First-principles data

When the reaction toluidine → C7H8N* + H* (by N-H scission, opening one of the surface's Si-N bonds; toluidine = p-toluidine) on a-Si3N4 with an areal density of 4.3 per nm² for NH2 and 4.3 per nm² for NH (1.16 nm² supercell) is calculated with r²SCAN+rVV10 (remark: this method missed its lab check on barriers; its edge-sharing tetrahedra may be unusually reactive; one patch of a glass that a learned potential made; the slab has a lower form), the activation barrier (from the adsorbed state) is 1.54 eV and the transition-state energy (relative to the separated reactants) is 0.62 eV.
We ran optB88-vdW//r²SCAN+rVV10 on the reaction benzotriazole → C6H4N3* + H* (by N-H scission) on a-Al2O3 (7.2 OH/nm²) (1.11 nm² supercell) (remark: r2SCAN+rVV10 missed its lab check on barriers; a higher saddle may lie on the way; includes a surface proton's move; one patch of a glass that a learned potential made; other bonds change too; the slab has a lower form) and found that its activation barrier (from the adsorbed state) is 0.59 eV.
When the etch step (*O)3SiF + HF(g) → (*O)2SiF2 + *OH (HF breaking the Si-O back bond, with a neighbouring group of the surface as the proton's relay) on a-SiO2 with 4.1 OH/nm² (one Si at the site coordinated before the step to F at 1.58 Å and O at 1.60, 1.61 and 1.63 Å, 1.45 nm² simulation cell) is calculated with RPBE//r²SCAN+rVV10 (remark: r2SCAN+rVV10 missed its lab check on barriers; one patch of a glass that a learned potential made; one site of one small amorphous model; the reference surface relaxed to a lower form; the surface is metastable, as it has a lower form), the activation barrier (from the adsorbed state) is 0.97 eV, the transition-state energy (relative to the separated reactants) is 0.80 eV and the reverse barrier is 2.17 eV.
We ran HSE06-D3(BJ)//r²SCAN+rVV10 on the etch step (*Si)2(*SiH)Si(NH2) + H2O(g) → (*Si)2(*SiH)Si(OH) + NH3(g) (H2O replacing NH2) on Si(100)-2×1 with each dimer capped by one NH2 and one H and all NH2 aligned along one side of the row (1.18 nm² surface cell) (remark: r2SCAN+rVV10 missed its lab check on barriers) and found that its activation barrier (from the adsorbed state) is 0.95 eV, its transition-state energy (relative to the separated reactants) is 0.43 eV and its reverse barrier (from the adsorbed products) is 0.98 eV.
We ran rev-vdW-DF2//r²SCAN+rVV10 on the reaction Ti(NMe2)4 → Ti(NMe2)3* + NMe2* (dissociative adsorption) on O(2×1)/Mo(110) (θ = 0.50 ML, threefold hollow) (1.12 nm² surface cell) (remark: r2SCAN+rVV10 missed its lab check on barriers; a lower path may exist) and found that its activation barrier (from the adsorbed state) is 0.03 eV, its transition-state energy (relative to the separated reactants) is -1.68 eV, its reverse barrier is 0.43 eV and its overall barrier (largest rise from any state to a later one) is 0.03 eV.
We ran HSE06-D3(BJ)//r²SCAN+rVV10 on the reaction SiHCl3(g) → SiHCl2* + Cl* (dissociative adsorption) at the two atoms of one dimer (bare Si and bare Si) on otherwise H-terminated Si0.5Ge0.5(001)-(2×1) (2.46 nm² surface cell) (remark: r2SCAN+rVV10 missed its lab check on barriers; one random arrangement of the alloy) and found that its activation barrier (from the adsorbed state) is 0.25 eV, its transition-state energy (relative to the separated reactants) is -0.34 eV, its reverse barrier is 2.30 eV and its overall barrier (largest rise from any state to a later one) is 0.25 eV.
We ran r²SCAN+rVV10 on the reaction AlMe3 → AlMe2* + Me* (dissociative adsorption) on TiN(100) clean surface (1.16 nm² surface cell) (remark: this method missed its lab check on barriers; its electronic state is in doubt) and found that its activation barrier (from the adsorbed state) is 1.56 eV, its transition-state energy (relative to the separated reactants) is -0.59 eV and its reverse barrier is 0.01 eV.